Calculated properties

- GaN (space group P63mc), Sc replacing Ga at an edge-type threading dislocation with an a-type Burgers vector, Burgers vector 1/3⟨11-20⟩, line along [0001], glide plane (1-100), core structure: 5/7 ring, one defect per 10.4 Å of line: r2SCAN meta-GGA (remark: not checked against measurements) charge transition level ε(0/-1) at the dislocation core, relative to the bulk VBM 1.82 eV
- ZnTe (space group F-43m), Na on Zn's site at the Te core of the 30° Shockley partial, Burgers vector 1/6⟨112⟩, line along ⟨110⟩, glide plane (111), lowest core structure found, one defect per 17.3 Å of line: r2SCAN meta-GGA (remark: not checked against measurements; includes the potential of a charged line, which depends on the cell) charge transition level ε(+1/-1) at the dislocation core, relative to the bulk VBM 0.83 eV
- SiC (space group P63mc), Mo dopant on the Si sublattice at the C core of the 90° Shockley partial on the basal plane, 4H polytype, Burgers vector 1/3⟨1-100⟩, line along ⟨11-20⟩, glide plane (0001), core structure: glide set, with the single-period reconstruction, one defect per 12.3 Å of line: r2SCAN meta-GGA (remark: not checked against measurements) charge transition level ε(0/-1) at the dislocation core, relative to the bulk VBM 1.91 eV, ε(+2/+1) − E_VBM in the bulk 0.33 eV, ε(+1/0) − E_VBM in the bulk 0.88 eV
- GaAs (space group F-43m), Fe on Ga's site at the As core of the perfect 60° dislocation, Burgers vector 1/2⟨110⟩, line along ⟨110⟩, glide plane (111), core structure: glide set, with a 5/7 ring and a single period, one defect per 16.0 Å of line: r2SCAN meta-GGA (remark: not checked against measurements) ε(0/-1) − E_VBM in the bulk 0.48 eV
- Si (space group Fd-3m), Bi substituting for Si at the vacancy-type Frank partial dislocation, Burgers vector 1/3⟨111⟩, line along ⟨110⟩, fault plane (111), core structure: 5/7 ring, with every atom fourfold, one defect per 15.4 Å of line: r2SCAN meta-GGA (remark: not checked against measurements) charge transition level ε(+1/0) at the dislocation core, relative to the bulk VBM 0.48 eV
- ZnO (space group P63mc), arsenic on the oxygen sublattice at a threading mixed dislocation with b = 1/3⟨11-23⟩, 1/3⟨11-23⟩(1-100) slip system, dislocation line along [0001], lowest-energy core configuration found, 1 defect per 10.4 Å of dislocation length: r2SCAN meta-GGA (remark: not checked against measurements) charge transition level ε(+2/+1) at the dislocation core, relative to the bulk VBM 0.51 eV
- C (space group Fd-3m), interstitial He at the Lomer edge dislocation, Burgers vector 1/2⟨110⟩, line along ⟨110⟩, glide plane (001), core structure: 5/7 ring, one defect per 10.1 Å of line: r2SCAN meta-GGA (remark: not checked against measurements; the crystal between the cell's cores is strongly sheared) charge transition level ε(0/-1) at the dislocation core, relative to the bulk VBM 3.33 eV